Within PET-OMAD-S (machine-learned potential), Nb1 Ru1 Zr3 (space group R3m) is found to have a formation energy per atom of -0.24 eV per atom.

Within LAK, Ge1 In1 La3 (space group Fmmm) (remark: doubtful: it includes the strain energy of another functional's geometry) is found to have a formation energy per atom of -0.64 eV per atom.

Within r²SCAN+rVV10, ordered HfS0.2Se1.8 (space group Cm) (remark: doubtful: it includes the strain energy of another functional's geometry) is found to have a formation energy per atom of -1.59 eV per atom.

N1 O2 Ti6 (space group P4_2/mnm) was studied in MACE-MPA-0 (machine-learned potential), where its formation energy per atom equals -1.71 eV per atom.

Within HSE06 hybrid DFT, Ga4Al2P3As3 (space group P-4m2) (remark: doubtful: it includes the strain energy of another functional's geometry) is found to have a formation energy per atom of -0.55 eV per atom.

RuSb (space group Pnma) was studied in rev-vdW-DF2 (remark: doubtful: it includes the strain energy of another functional's geometry), where its formation energy per atom equals -0.06 eV per atom.

Within BEEF-vdW, Rh1 S2 Te1 (space group R-3m) (remark: doubtful: it includes the strain energy of another functional's geometry) is found to have a formation energy per atom of -0.27 eV per atom.

Within SevenNet-l3i5 (machine-learned potential), Co2 Ir1 (space group C2/m) is found to have a formation energy per atom of -0.02 eV per atom.